At the scalar-relativistic r2SCAN level, the Ca–Hg pair (neutral atoms, isolated) (lowest-energy state found, μ > 0 for Hg(δ+) polarity) shows a dipole moment (0.7 Å apart) of -3.06 D, a dipole moment (0.8 Å apart) of -2.64 D, a dipole moment (0.9 Å apart) of -3.01 D, a dipole moment (1 Å apart) of -3.83 D, a dipole moment (1.1 Å apart) of -4.77 D and a dipole moment (1.2 Å apart) of -5.62 D. At the r2SCAN + transition-state theory with r2SCAN vibrations level, HfAl (space group Cmcm) (0.2 at.% excess Hf) (remark: this method missed its lab check on diffusion in compounds; a lower path may exist) shows a Arrhenius activation energy at 300 °C of the net-transport (not tracer) diffusivity of Al (along c) of 2.40 eV, a log10 of the net-transport (not tracer) diffusivity of Al in cm²/s at 100 °C (along c) of -36.4, a log10 of the net-transport (not tracer) diffusivity of Al in cm²/s at 300 °C (along c) of -25.4, a log10 of the net-transport (not tracer) diffusivity of Al in cm²/s at 400 °C (along c) of -22.2, a prefactor of the net-transport (not tracer) diffusivity of Al (along c) of 6e-05 cm²/s and an activation volume of the net-transport (not tracer) diffusivity of Al (along c) of 0.57 atomic volumes. At the HSE06 level, an In dangling-bond defect (two In–P back bonds, one In–O) in the interfacial region of Al2O3 on In-terminated InP(001) (0.4 Å into the InP from interface 1, its upper cation-terminated (001) face against Al2O3) (remark: one site in one model; one charge is only metastable; this method failed its lab check on Si and SiC) shows a vertical level above valence band of InP (charge 0 to -1) of 1.87 eV, a relaxation energy after the vertical transition (charge 0 to -1) of 0.43 eV, a vertical level above valence band of InP (charge -1 to 0) of 0.85 eV, a relaxation energy after the vertical transition (charge -1 to 0) of 0.59 eV and a mass-weighted displacement ΔQ between the charge states (0/-1) of 5.5 amu^½ Å. According to HSE06 on r2SCAN geometries, an In atom (bonded to 5 O; 2.72 Å from the defect) at an O vacancy (charge 0; the missing O was bonded to 3 In and 1 Zn; nearest metals In at 1.4 Å, In at 2.0 Å, In at 2.7 Å, Zn at 2.7 Å and Ga at 3.1 Å) in amorphous InGaZnO4 generated with a cooling rate of 3 K/ps (remark: such values missed their lab check, which had only other elements; a learned potential made the glass; it may ionize in a larger cell) has a quadrupole coupling C_Q of ¹¹⁵In of 200 MHz. According to rev-vdW-DF2//r2SCAN+rVV10, the reaction O-H* + WF6 → O-WF5* + HF at a full inhibitor layer of bis(dimethylamino)dimethylsilane (bound by SiMe2(NMe2)2 + H* → SiC4H12N* + C2H7N; 1.8 per nm²), less one molecule per cell, on amorphous Al2O3 film surface with an areal OH density of 7.2/nm² (supercell area of 1.11 nm²) (remark: not checked against measurements; one patch of a glass that a learned potential made; the slab has a lower form) has a transition-state energy (relative to the separated reactants) of -0.12 eV, an activation barrier (from the adsorbed state) of 0.65 eV and a shift of the transition-state energy by the inhibitor (inhibited less uninhibited surface, each at its best site) of 0.35 eV. At the r²SCAN level, Cl at the coincidence interface of Ir(111) with β-Si3N4(0001) (substituting for Ir 0.4 Å from the interface plane, one solute atom per 1.60 nm², matched at 25:3 surface cells, rotated by 30°, Si3N4 strained by 3.2% and 3.2%) (remark: not checked against measurements; an idealized interface, with no sites tried inside the Si3N4) shows a segregation energy from a substitutional site in bulk Ir (negative if bound) of -3.38 eV. According to ωB97M-V/SMD//B3LYP-D4 with no outer waters, the aqueous conversion of [Ru(NH2OH)(H2O)5]³⁺ (octahedral, doublet, ligand bound by 1 amine N, protonated at O on N) to [Ru(NH2OH)(H2O)5]³⁺ (octahedral, doublet, ligand bound by 1 O on N, protonated at amine N) (ligand, in any protonation state: hydroxylamine) (remark: not checked against measurements) has a standard Gibbs energy change at 25 °C of 0.5 kJ/mol. According to DD-PBE0 on r2SCAN geometries, an extra Ru atom in amorphous Zr2Al2O7 (charge +2, Fermi level at mid-gap, mean over cells' lowest sites) (remark: not checked against measurements; a learned potential made the glass; the glass settled further in some cells) has a solution energy (against a free Ru atom) of -3.62 eV. At the r2SCAN on r2SCAN+rVV10 geometries level, an M-phase (P21/c) HfO2 (110) film with 8 layers of metal ions and vacuum on both sides (2 F in place of one O, substitution density 2 per 38 Å² on each surface) (remark: not checked against measurements) shows a surface energy (mean of both faces, relative to the crystal and free HF and H2O at 0 K) of -0.36 J/m², an energy relative to the bulk monoclinic (P21/c) phase and free HF and H2O at 0 K of -106.2 meV per cation, an energy change from the bare film (per O replaced by 2 F, taking up HF and giving off H2O, negative if favorable) of -2.390 eV and a magnitude of the difference between its faces' vacuum levels of 0.00 eV. According to r2SCAN+rVV10, the reaction Hf(NO3)4 → HfN4O12* (with its ring open) at a full inhibitor layer of acetic acid (bound by AcOH → C2H3O2* + ½ H2; 7.6 per nm²), less one molecule per cell, on bare Ru(0001) (1.57 nm² cell) has a reacting N-O distance at the transition state of 1.64 Å, a reacting N-Ru distance at the transition state of 2.76 Å and a reacting O-Ru distance at the transition state of 2.17 Å. According to HSE06+D3(BJ)//r2SCAN+rVV10, a 6-atom Ta cluster on monolayer WS2 (unreacted with the surface) (remark: the same calculation in r2SCAN+rVV10 missed its lab check; rests on an intact structure that is metastable against reacting with the surface; the flat form isn't level) has an energy of the heaped or upright form less the flat-lying form of -3.70 eV. According to r2SCAN-D4//ωB97X-D3(BJ), the electron-induced dipolar dissociation of gaseous MoF4(OH) into MoF4⁺ and OH⁻ (remark: not checked against measurements) has a thermochemical threshold energy at 0 K of 11.17 eV. At the r2SCAN+rVV10 on r2SCAN geometries level, one excess K atom in hydrogenated a-SiCN at 39 at.% H (EF halfway between the valence and conduction band edges) (remark: not checked against measurements; the glass is a bond-switching model) shows a most stable charge state of 1 e. At the r2SCAN+rVV10 level, the Mo/o-Hf0.5Zr0.5O2/Mo stack in short circuit ((001)-oriented Pca2_1 film, (110)-oriented metal) (8 cation planes thick, ordered alloy, at -1% biaxial strain, bcc Mo strained to fit the film, abrupt single-domain model, polarization counted from cubic fluorite, planes counted from the interface that the polarization points away from) (remark: not checked against measurements) shows a density of states at the Fermi level in cation plane 7 of 0.0067 per eV per cation and a density of states at the Fermi level in cation plane 8 of 0.15 per eV per cation. At the r2SCAN+rVV10 level, perovskite-type SrSnO3 (epitaxial (110) film, in-plane biaxial strain of +2%, orthorhombic Pnma) (remark: not checked against measurements) shows an effective coordination number of Sn of 6, a largest displacement of Sn from its ideal site of 0.00 Å and a largest displacement of O from its ideal site of 0.42 Å. According to rev-vdW-DF2, the reaction step from CH3CH2OH* and N(CH3)2* to HN(CH3)2* and CH3CH2O* on the Mo(110) facet (remark: not checked against measurements) has a reaction energy (each species adsorbed separately) of -0.86 eV.